* ScTiFe₄ in F4̄3m: PBEsol (remark: doubtful) density of states within about 0.2 eV of the Fermi level 0.895 states/eV per atom, spin polarisation near the Fermi level 12.30 %, largest spin moment on one atom 1.676 μB
* YPdAu₄ in R3m: r2SCAN (remark: doubtful: the average over energy may be far from the value at the Fermi level itself, and can even change the other way) density of states within about 0.2 eV of the Fermi level 0.473 states/eV per atom
* ordered W₀.₅Mo₀.₅Ru in Pmmm: rev-vdW-DF2 density of states within about 0.2 eV of the Fermi level 1.070 states/eV per atom, mean Fermi velocity 4.858 10⁵ m/s
* W3Nb in Pm-3n: LDA (VWN) (remark: doubtful) density of states within about 0.2 eV of the Fermi level 0.691 states/eV per atom
* ordered Ba₀.₅Ca₀.₅PtN in P4̄m2: MS-PBEl density of states within about 0.2 eV of the Fermi level 0.281 states/eV per atom
* HgPbSe in P3m1, cell parameters taken from HgSnSe: PBEsol density of states within about 0.2 eV of the Fermi level 0.209 states/eV per atom, mean Fermi velocity 7.631 10⁵ m/s
* VAu4 in I4/mmm, -1.5% biaxial strain in the (001) plane: optB88-vdW density of states within about 0.2 eV of the Fermi level 0.633 states/eV per atom
* Ce₃GaN in Pm3̄m: r2SCAN density of states within about 0.2 eV of the Fermi level 1.146 states/eV per atom, spin polarisation near the Fermi level 55.99 %, largest spin moment on one atom 0.797 μB
* Hg₃SnSeTe₃ in P4/mmm, cell parameters taken from Pb₃SnSeTe₃: r2SCAN density of states within about 0.2 eV of the Fermi level 0.501 states/eV per atom
* LaIr₂SiAs in I4mm: HSE06 density of states within about 0.2 eV of the Fermi level 0.268 states/eV per atom
* ScTiCu4GaAl in P4/mmm: AM05 density of states within about 0.2 eV of the Fermi level 0.286 states/eV per atom
* Zr₃MnO in Pm3̄m, -2% [110] uniaxial strain: PBEsol+U density of states within about 0.2 eV of the Fermi level 0.949 states/eV per atom, spin polarisation near the Fermi level -32.18 %, largest spin moment on one atom 4.279 μB
* Y₂PtAg in Fm3̄m: PBEsol density of states within about 0.2 eV of the Fermi level 0.667 states/eV per atom, mean Fermi velocity 5.192 10⁵ m/s, shear modulus (Hill average) 33.69 GPa, Young's modulus (Hill average) 90.79 GPa, elastic constant C11 138.6 GPa, elastic constant C12 79.44 GPa
* WRuCoNi in Pmmm, +2% biaxial strain in the (001) plane: PBEsol density of states within about 0.2 eV of the Fermi level 0.768 states/eV per atom, mean Fermi velocity 2.679 10⁵ m/s, spin polarisation near the Fermi level -29.49 %, largest spin moment on one atom 0.535 μB, energy relative to the unstrained cell 14.74 meV/atom, mean in-plane stress, positive in tension 8.908 GPa
* BaZrAg in P4/nmm: optB88-vdW (remark: doubtful: it relaxed to a cell whose proportions differ from the given one's by over 8%) density of states within about 0.2 eV of the Fermi level 1.483 states/eV per atom
* Ta2GaC MAX phase in P63/mmc, -2.4% biaxial strain in the (0001) plane: WC density of states within about 0.2 eV of the Fermi level 0.359 states/eV per atom
* Zr2Se in P63/mmc, +1% biaxial strain in the (11-20) plane: r2SCAN density of states within about 0.2 eV of the Fermi level 0.514 states/eV per atom, energy relative to the unstrained cell 2.958 meV/atom, mean in-plane stress, positive in tension 2.047 GPa
* PtNi4Al5 in P4/mmm: OFR2 density of states within about 0.2 eV of the Fermi level 0.408 states/eV per atom
* Ti₆Cd₂Cu in Fmmm, +0.75% [010] uniaxial strain: LDA density of states within about 0.2 eV of the Fermi level 0.844 states/eV per atom
* Sn₂Ge₅C in Cmm2: SOGGA density of states within about 0.2 eV of the Fermi level 0.150 states/eV per atom
* Ti6BP2 in P-62m: PBEsol density of states within about 0.2 eV of the Fermi level 0.340 states/eV per atom, shear modulus (Hill average) 119.8 GPa, Young's modulus (Hill average) 292.6 GPa, elastic constant C11 341.9 GPa, elastic constant C12 103.9 GPa, elastic constant C13 100.5 GPa
* YAgZn₂ in Fm3̄m: PBEsol density of states within about 0.2 eV of the Fermi level 0.354 states/eV per atom, mean Fermi velocity 6.337 10⁵ m/s, shear modulus (Hill average) 31.71 GPa, Young's modulus (Hill average) 84.86 GPa, Drude plasma energy (mean over directions) 4.699 eV, resistivity times mean free path, ρλ (mean over directions) 15.09 10⁻¹⁶ Ω m²
* Au₂CrO₂ in P3̄m1, cell parameters taken from Ag₂CrO₂: PBEsol+U (remark: doubtful) density of states within about 0.2 eV of the Fermi level 0.331 states/eV per atom
* V₂Mn in I4/mmm, -0.5% biaxial strain parallel to (110): r2SCAN+rVV10 density of states within about 0.2 eV of the Fermi level 0.461 states/eV per atom, mean Fermi velocity 5.199 10⁵ m/s, energy relative to the unstrained cell 0.695 meV/atom, mean in-plane stress, positive in tension -1.893 GPa
* Hf₂Ta₂CN₃ in P4mm, cell parameters taken from Hf₂Zr₂CN₃: BLYP density of states within about 0.2 eV of the Fermi level 0.382 states/eV per atom
* PdTe₂ in Pnnm: optB88-vdW density of states within about 0.2 eV of the Fermi level 0.552 states/eV per atom
* ZrPdAuSn in F4̄3m, cell parameters taken from ZrPdCuSn: r2SCAN density of states within about 0.2 eV of the Fermi level 0.315 states/eV per atom
* PdAgO₂ in Pmmm, +2% biaxial strain parallel to (001): HSE06 density of states within about 0.2 eV of the Fermi level 0.201 states/eV per atom, mean Fermi velocity 5.117 10⁵ m/s, energy relative to the unstrained cell 6.289 meV/atom, mean in-plane stress, positive in tension 3.698 GPa
* Ti3Au in P4/mmm: PBEsol density of states within about 0.2 eV of the Fermi level 1.014 states/eV per atom, mean Fermi velocity 2.025 10⁵ m/s, shear modulus (Hill average) 48.60 GPa, Young's modulus (Hill average) 130.4 GPa, elastic constant C11 213.8 GPa, elastic constant C12 67.59 GPa
* ZrHf2TaN4 in P2/m: PBEsol density of states within about 0.2 eV of the Fermi level 0.343 states/eV per atom, shear modulus (Hill average) 170.7 GPa, Young's modulus (Hill average) 429.7 GPa, Poisson's ratio (Hill average) 0.258, longitudinal speed of sound in a polycrystal 6.434 km/s, transverse speed of sound in a polycrystal 3.672 km/s
* SrMgZrPt₂ in I4̄m2: PBEsol density of states within about 0.2 eV of the Fermi level 0.792 states/eV per atom, shear modulus (Hill average) 26.37 GPa, Young's modulus (Hill average) 72.21 GPa, elastic constant C11 114.3 GPa, elastic constant C12 73.23 GPa, elastic constant C13 77.89 GPa
* FeSb₂ in I4/mcm, cell parameters taken from FeBi₂: HISS density of states within about 0.2 eV of the Fermi level 0.421 states/eV per atom, spin polarisation near the Fermi level 7.70 %, largest spin moment on one atom 3.526 μB